Calculated properties

crystal  system  method  remark  adsorption energy of the reactant before it reacts (negative values mean binding) [eV]  reaction energy ΔE, separated reactants → separated products [eV]  energy of the separated products relative to the separated reactants, at the best site found [eV]  E_rxn with the gaseous product still adsorbed, relative to the separated reactants [eV]  desorption energy of the gaseous product [eV]
alpha-cristobalite SiO2 (101) surface, single silanol coverage 4.9 /nm²  reaction O-H* + CoCp(CO)2 → O-Co(CO)2* + CpH (first ligand exchange), slab model with a 1.63 nm² lateral cell  rev-vdW-DF2//r²SCAN+rVV10  not checked against measurements  -0.69  2.01  1.55  0.46  1.56